DFT results

r2SCAN+rVV10 gives a freestanding HfO2 membrane with (111) faces and 6 cation layers, derived from the polar oIII polymorph (Pca2_1) (polar axis c, 1 OH⁻ on the positive face and 1 H⁺ on the negative face, with 2 Gd for Hf and 1 O vacancy per 45 Å² cell, dopants in the outermost cation layer at the negative face) (remark: this method missed its lab check; includes a lasting rearrangement of the host; the doped film is only metastable with the dopants in the middle) an energy of segregation from the middle of the film (negative if exothermic) of -0.871 eV per Gd.

HISS gives a nearest-neighbor Va_N–Hf_Si pair in β-silicon nitride (P63/m, no. 176) (at the N site with 3 Si neighbors (average distance 1.74 Å), spin moment 0 μB in the -1 charge state and 1 μB in the -2 charge state, with the -1 charge state in a metastable structure) (remark: such barriers missed their lab check, and real ones can be far lower) a classical electron capture barrier at charge -1 from the configuration coordinate diagram of 0.23 eV and a non-radiative electron-capture barrier by Marcus theory, starting from charge state -1 of 0.21 eV.

LAK on r2SCAN geometries predicts that an O atom (bonded to 3 Ga; 2.45 Å from the defect) at an O vacancy (charge 0; the missing O was bonded to 2 Ga and 1 Zn; nearest metals Ga at 0.9 Å, Ga at 2.0 Å, Zn at 2.2 Å, Zn at 2.9 Å and Ga at 3.2 Å) in amorphous In-Ga-Zn-O (In:Ga:Zn = 2:3:1) (remark: such values missed their lab check; a learned potential made the glass; includes a lasting rearrangement of the glass) has a ¹⁷O quadrupole coupling constant (C_Q) of 5.10 MHz.

LAK + Landauer transport gives N-decorated Σ3 (112)[1-10] coherent twin boundary of bcc W (interstitially segregated, 1.36 solute atoms per square nanometre) (remark: the same calculation in r2SCAN missed its lab check on pure metals' clean boundaries; the functionals differ widely on the added resistance; may not be converged) a change in specific resistance relative to the clean grain boundary of 0.060 fΩ m², an AR of 1.17 fΩ m², an average probability of electron reflection of 46.1 % and a Landauer conductance per unit cross-sectional area of 0.3942 ×10¹⁵ S/m².

PBEsol ΔSCF on r2SCAN+rVV10 geometries gives a C atom (in C8H21N2Sn; bonded to 3 H and C; one of 3 alike) of the adsorbed product of the step O-H* + Sn(tBu)(NMe2)3 → O-Sn(tBu)(NMe2)2* + HNMe2 on (101) surface of α-cristobalite SiO2 with a single-silanol density of 4.9 nm⁻² (at a coverage of 0.61/nm²) (remark: its lab check passed, but had no case like this; the product may have lower forms) a C 1s core-level binding energy (CLBE, from the surface's pre-adsorption vacuum level, aligned to one measured peak) of 290.53 eV.

hybrid DFT (HSE06) predicts that a nearest-neighbor Ti_Hf–Lu_Hf pair in monoclinic hafnia (P21/c, no. 14) (charge +1, spin 1, about C1 symmetry, nucleus: O with 1 Ti at 2.08 Å and 2 Hf at 2.23 to 2.27 Å, with the most spin) has an isotropic part of the ¹⁷O hyperfine tensor of -24.4 MHz, an axial component of the ¹⁷O hyperfine tensor, (A∥ − A_iso)/2 of -61.4 MHz, a nuclear quadrupole coupling constant of ¹⁷O of -13.8 MHz, a η_EFG of 0.25, a Voronoi spin population of the atom of 0.829 electrons and a s-orbital spin population in the atom's PAW sphere of 0.012 electrons.

RPBE//rev-vdW-DF2 predicts that the reaction O2* → 2 O* on Ru(0001) precovered with 3.1 Me-amd per nm² (1.59 nm² cell, Me-amd: N,N'-dimethylacetamidinate) has an activation energy from the adsorbed reactant of 0.10 eV and an activation energy of the reverse reaction from the separately adsorbed products of 3.32 eV.

DD-r2SCAN + one-dimensional multiphonon theory with HSE06 coupling gives C_O in HZO (HfZrO4) (Pc, no. 7) (O position, neighbour shell 2 Hf + 2 Zr averaging 2.19 Å, spin moment 0 μB at q = +4, 1 μB at q = +3, metastable at q = +4) (remark: it has rearranged away from the named sites; the host also self-traps holes; the repulsion is overstated; depends on where the coupling is taken; such values missed their lab check badly, and real capture can be far faster) a direct multiphonon hole capture cross-section at 300 K, charge state +3 of 1.7e-21 cm².

HSE06 on r2SCAN geometries gives an In atom (bonded to 6 O at 2.07 to 2.46 Å) in amorphous In-Ga-Zn-O (In:Ga:Zn = 3:2:1) (pristine, quenched model 3) (remark: such values missed their lab check, which had only other elements; a learned potential made the glass) a ¹¹⁵In C_Q of 306 MHz.

HSE06+D3(BJ) predicts that a missing W atom near the interface between an amorphous HfO2 overlayer and monolayer WSe2 (z = 3.2 Å into the ML WSe2 from interface 1, site with 6 Se nearest neighbours) (remark: one site in one model; shallow levels aren't counted; the carrier is trapped on other atoms nearby; the defect moves or rebonds away from this site; a broken-symmetry spin state) has an equilibrium charge state at E_F = E_VBM of monolayer WSe2 of 2 e and a most stable charge state for E_F at the CBM of single-layer WSe2 of -4 e.

HISS gives a V_O–H complex near the o-Hf0.5Zr0.5O2(100)/a-Al2O3 interface (depth in a-Al2O3 = 0.7 Å, relative to interface 1) (remark: one site in one model; a metastable level in HSE06; the passivant doesn't stay bonded at the defect; its depth differs with its charge; the same calculation in HSE06 missed its lab check) a CTL (+3/+2) relative to the o-Hf0.5Zr0.5O2 VBM of 4.86 eV.

HISS gives Y_Zr in baddeleyite (zirconium dioxide) (net magnetization 2 μB (q = +1), 1 μB (q = 0), metastable geometry for q = +1) (remark: the same atoms are lower as another defect; such values missed their lab check) a vertical emission energy for radiative electron capture at charge state +1 of 3.96 eV.

RPBE//r2SCAN+rVV10 predicts that the reaction Cu* + Cl* + Hdmae(g) → Cu(dmae)* + HCl(g) (dmae = 2-dimethylaminoethoxide) at a top Cu atom (originally bonded to 4 Cl) on CuCl2 (001) surface (simulation cell with a 1.67 nm² cross-section parallel to the surface) (remark: not checked against measurements; a lower magnetic state may exist; its electronic state is in doubt) has a reaction energy of ligand uptake of 0.84 eV.

rev-vdW-DF2 predicts that Co 2-mer on clean Si(100) reconstructed p(2×2) with buckled dimers (lowest-energy geometry found, no chemical reaction with the support) (remark: the same calculation in r2SCAN+rVV10 missed its lab check; an atom lies within the surface; the lowest form lies wholly beneath the top layer; the intact adatom is only metastable; rests on an intact structure that is metastable against reacting with the surface; the flat form isn't level) has an average adatom–adatom binding energy per atom of the cluster, isolated-adatom reference (positive = attractive) of -0.08 eV and a reaction energy for cluster(N) → cluster(N−1) + isolated adatom, all adsorbed of -0.15 eV.

hybrid DFT (HSE06) predicts that interstitial O in hexagonal La2O3 (P-3m1) (net spin 0 μB at charge 0 and 1 μB at charge -1, in a metastable form at charge -1) (remark: one charge is never the lowest (negative U); from an extrapolated curve; such values missed their lab check) has a lattice relaxation energy in charge state -1, starting from the relaxed structure of charge state 0 of 0.96 eV and a Huang–Rhys factor in charge state -1, starting from the geometry of charge state 0 of 30.

r2SCAN+rVV10 gives the reaction Sn-O + CH3OH → Sn-OCH3 + H-O of one molecule with one Sn-O bond in SnO2 with an amorphous structure (at the bond with the lowest TS energy found) (remark: barely checked against measurements; a learned potential made the glass; probably about 0.2 eV too low, to judge by coupled cluster on molecules; the search is unsure in glasses with a metal; the molecule may have easier ways to react; the attacked bond doesn't fully break; includes the molecule's move from another atom, where it may react more easily) an E_act with respect to the molecule's most favorable state next to the bond of 0.64 eV.